Calculated properties

Formula; Symmetry; System; Method; Remark; Result
Ni3Mg2Si Laves phase; -; Fuchs–Sondheimer p = 0, no grain-boundary scattering, averaged over orientations; RPBE + a Boltzmann size-effect model; "not checked against measurements; its bulk resistivity comes from a calculation that missed its lab check"; "electrical resistivity as a 5 nm thin film at 295 K 45.8 μΩ·cm; electrical resistivity as a 10 nm thin film at 295 K 33.3 μΩ·cm; electrical resistivity as a 20 nm thin film at 295 K 26.5 μΩ·cm; electrical resistivity as a 50 nm thin film at 295 K 22.4 μΩ·cm"
clean Si0.5Ge0.5(001)-2×1; -; "band of the symmetric Si-Cl stretch of Cl bonded to Si (mixed with the Si-Si stretch of SiH bonded to two Cl and Si; one mode per cell) at the reacting site after the step SiH2Cl2(g) → SiHCl2* + H* (at the two atoms of one dimer (bare Si and bare Si)), 2.5 nm² cell"; rev-vdW-DF2; the product may have lower forms; harmonic wavenumber 510 cm^-1
silanol-terminated SiO2(101) in the α-cristobalite structure, αOH = 4.9 OH/nm² (single silanols only); -; "reaction O-Hf(C5H5)(NMe2)2* + MeOH → O-Hf(C5H5)(NMe2)(OMe)* + HNMe2 (co-reactant's ligand exchange; following O-H* + HfCp(NMe2)3 → O-Hf(C5H5)(NMe2)2* + HNMe2; the grafted Hf is bonded to one O of the surface), slab model with a 1.63 nm² lateral cell"; r2SCAN+rVV10; not checked against measurements; "precursor-state adsorption energy before reaction (negative = bound) -0.84 eV; energy change on going from the separated reactants to the separated products -0.54 eV; best-site reaction energy including product desorption, from separated reactants to separated products (best of the sites found) -0.75 eV; reaction energy excluding product desorption (separated reactants to adsorbed products) -0.78 eV; ΔE_des of the gaseous product 0.23 eV"
conversion of SiCl4 and H2O to HCl and SiCl3(OH) in an aqueous medium; -; purely implicit solvation in pure water, undissociated molecules at 1 M; PBE0-D3(BJ)/SMD//B3LYP-D4; checked against only a few measurements; ΔG_rxn at 25 °C -20.6 kJ mol⁻¹
gas-phase ion-pair formation e⁻ + Ru(dmbd)(CO) → Ru(CO)⁻ + dmbd⁺ + e⁻; -; dmbd: 2,3-dimethylbutadiene; r2SCAN-D4//ωB97X-D3(BJ); not checked against measurements; thermochemical threshold at 0 K 9.71 eV
gas-phase dissociative electron attachment e⁻ + SiF(OEt) → Si(OEt)⁻ + F; -; -; B2GP-PLYP-D3(BJ)//ωB97X-D3(BJ); not checked against measurements; thermochemical threshold at 0 K 6.08 eV
a-InGaZnO (In:Ga:Zn = 1:1:2); -; O atom (bonded to 1 In and 2 Zn at 1.89 to 2.03 Å), sample 5, generated by quenching, no defect introduced; HSE06 on r2SCAN geometries; "such values missed their lab check; a learned potential made the glass"; nuclear quadrupole coupling constant C_Q of ¹⁷O 4.70 MHz
MFM capacitor at V = 0 (film: Pca21 Hf0.5Zr0.5O2 (001), both electrodes: TiB2 (0001) with Ti termination); -; 8 cation planes in the ordered alloy film, lattice mismatch taken up by straining the AlB2-type TiB2, sharp-interface monodomain model, polarization relative to the cubic fluorite parent; HSE06 band edges on the r2SCAN+rVV10 line-up; "this method missed its lab check; a band edge is near the Fermi level in r2SCAN+rVV10, so carriers may spill into the film"; "Schottky barrier for electrons ΦBn (P away from the contact) 1.22 eV; electron Schottky barrier height with polarization pointing toward the interface 0.62 eV; Schottky barrier for holes ΦBp (P away from the contact) 4.53 eV; p-type Schottky barrier with polarisation pointing towards the interface 5.13 eV"
wurtzite GaN; -; fluorine at the nitrogen position (F_N), charge +1, spin 1/2, about Cs symmetry, nucleus: N with 4 Ga at 1.91 to 1.97 Å, 3.77 Å from the atom with the most spin, mean of 2 alike; hybrid DFT (HSE06); this charge is never the stable one; "smallest-magnitude principal value of the ¹⁴N hyperfine tensor 6.11 MHz; ¹⁴N HFC principal value Aii (second largest in magnitude) 6.14 MHz; principal ¹⁴N hyperfine coupling constant of largest magnitude 8.31 MHz; core spin-polarisation contribution to the ¹⁴N Fermi contact term -0.52 MHz"
a-HfO2 surface, no adsorbates; -; reaction Hf* + TiF4(g) → [1 Ti in Hf's place]* + HfF4(g) at a top Hf atom (originally bonded to 5 O), periodic surface cell, 1.19 nm² in area; r2SCAN+rVV10; "not checked against measurements; one patch of a glass that a learned potential made"; ΔE_conv 0.55 eV
Al3V(213) slab; I4/mmm; outer planes as cut: Al/Al/Al/V at depths of 0.0/0.4/0.7/1.1 Å, axes: 3.8 × 3.8 × 8.3 Å; RPBE//rev-vdW-DF2; not checked against measurements; E_surf (at mid-range chemical potentials) 1.6 J/m^2
gas-phase reaction Ru(C6H6)(tmm) → Ru(C6H6) + tmm; -; tmm: trimethylenemethane; a collision-limit estimate on CCSD(T)//PBE0-D3(BJ) with Lindemann falloff; "not checked against measurements; a species has a lower, rearranged form"; decadic logarithm of the maximum rate coefficient in s⁻¹ at 300 °C in 100 Pa of N2 -26.9